When cubic CaRhPdIn [F-43m, no. 216] is calculated with r2SCAN, the imaginary part of the interband dielectric function at 3 eV is 8.1 and the imaginary part of the interband dielectric function at 5 eV is 4.2.

We ran r2SCAN on monoclinic Mn4Zn5Ga2 [P2/m, no. 10] and found that its ρλ product along the least favorable axis is 28.0 ×10⁻¹⁶ Ω m².